## GeO2(110) (rutile structure)/Co(0001) interface
r2SCAN+rVV10 results
remark: this method failed a lab check: a work of adhesion's change between two substrates
work of separation: 1.58 J/m²
work of adhesion (at most twice the metal's surface energy): 1.58 J/m²
contact angle: 112 degrees

## Zr5Ge3(10-10) [P6_3/mcm]/Cs2PtC2(10-10) [P-3m1]
r2SCAN+rVV10 results
remark: this method failed a lab check: work of separation
work of separation: 0.37 J/m²

## Sc2O3(110) [Ia-3]/K2Se(110) [Fm-3m]
r2SCAN+rVV10 results
work of separation: 0.84 J/m²
shortest distance across: 2.54 Å
interface dipole: 0.75 eV

## Pm-3n V3Sb(100) on Fm-3m MgO(100)
r2SCAN+rVV10 results
remark: this method failed a lab check: work of separation
work of separation: 1.28 J/m²

## Cu(001) on N-ended Ta2N(11−21) (ε-Fe2N structure)
r2SCAN+rVV10 results
work of separation: 2.27 J/m²
work of adhesion (at most twice the metal's surface energy): 2.27 J/m²
contact angle: 83 degrees
spacing: 1.50 Å

## AlB2(0001) [P6/mmm]/MnIr(112) [P4/mmm]
r2SCAN+rVV10 results
work of separation: 4.52 J/m²
shortest distance across: 2.38 Å
contact potential: -0.26 eV

## CaTe(100) [Fm-3m]/MgCl2(0001) [P-3m1]
r2SCAN+rVV10 results
work of separation: 0.18 J/m²
shortest distance across: 3.89 Å
interface dipole: 0.19 eV

## Ag2SiS3(10-1) [P2_1/c]/SnS2(0001) [P-3m1]
r2SCAN+rVV10 results
work of separation: 0.24 J/m²
shortest distance across: 2.54 Å
interface dipole: 0.29 eV

## CdTe(110) [F-43m]/Na3Sb(0001) [P6_3/mmc]
r2SCAN+rVV10 results
work of separation: 0.57 J/m²
shortest distance across: 2.67 Å
interface dipole: 1.62 eV

## HfO2(210) (polar orthorhombic hafnia structure)/Ni(001) interface
r2SCAN+rVV10 results
remark: this method failed a lab check: a work of adhesion's change between two substrates
work of separation: 1.67 J/m²
work of adhesion (at most twice the metal's surface energy): 1.67 J/m²
contact angle: 115 degrees

## La10Si8O3(10-10) [P6/mmm]/LaMg2(100) [Fd-3m]
r2SCAN+rVV10 results
work of separation: 1.67 J/m²
shortest distance across: 2.72 Å
contact potential: 0.09 eV

## Ba2TiO4(10-1) [P2_1/c]/SrBi2O4(100) [C2/m]
r2SCAN+rVV10 results
work of separation: 0.46 J/m²
shortest distance across: 2.70 Å
interface dipole: -0.07 eV

## Pmmn CuTe(001) on Pnma GeS(100)
r2SCAN+rVV10 results
remark: this method failed a lab check: work of separation
work of separation: 0.33 J/m²

## AlAs(110) [F-43m]/Ga2AsP(100) [P-4m2] [zincblende (110)]
r2SCAN+rVV10 results
work of separation: 2.04 J/m²
shortest distance across: 2.37 Å
interface dipole: -0.11 eV

## Na3AgO2(110) [Ibam]/Zn2SnO4(001) [Imma] [spinel (100)]
r2SCAN+rVV10 results
work of separation: 1.76 J/m²
shortest distance across: 1.99 Å
interface dipole: -2.55 eV

## Nb2B3(010) [Cmcm]/Ni3P(110) [I-4]
r2SCAN+rVV10 results
work of separation: 3.91 J/m²
shortest distance across: 2.31 Å
contact potential: -0.67 eV

## MoS2(0001) [P6_3/mmc]/Ge3N4(10-10) [P31c]
r2SCAN+rVV10 results
work of separation: 0.55 J/m²
shortest distance across: 2.41 Å
interface dipole: -0.84 eV

## ZnF2(100) (rutile structure)/Co(0001) interface
r2SCAN+rVV10 results
remark: the interface didn't stay intact; this method failed a lab check: a work of adhesion's change between two substrates
work of separation: 0.78 J/m²
work of adhesion (at most twice the metal's surface energy): 0.78 J/m²
contact angle: 134 degrees

## MoB(112) (α-MoB structure)/Li(110) interface
r2SCAN+rVV10 results
work of separation: 2.33 J/m²
work of adhesion (at most twice the metal's surface energy): 1.10 J/m²
contact angle: 0 degrees
spacing: 1.80 Å

## CaSc2O4(100) [Pnma]/MoTe2(0001) [P6_3/mmc]
r2SCAN+rVV10 results
work of separation: 0.37 J/m²
shortest distance across: 3.16 Å
interface dipole: -0.18 eV

## AgInSe2(110) [I-42d]/CdSe(110) [F-43m]
r2SCAN+rVV10 results
work of separation: 0.89 J/m²
shortest distance across: 2.61 Å
interface dipole: 0.11 eV

## ThN(111) [Fm-3m]/SiGe(110) [F-43m]
r2SCAN+rVV10 results
remark: this method failed a lab check: work of separation
work of separation: 2.95 J/m²

## BaCl2(001) [Pnma]/BeO(10-10) [P6_3mc]
r2SCAN+rVV10 results
work of separation: 0.52 J/m²
shortest distance across: 2.15 Å
interface dipole: -0.71 eV

## Co2FeGa(110) [Fm-3m]/HfGeTe4(010) [Cmc2_1]
r2SCAN+rVV10 results
remark: this method failed a lab check: work of separation
work of separation: 0.95 J/m²